DFT results

gaseous Cu(nacnac)(NCMe)⁺, doublet, rearranged, cation of: (acetonitrile)(N,N'-dimethyl-2,4-pentanediiminato)copper by ωB97X-D3(BJ) => smallest Cu–N separation 1.906 Å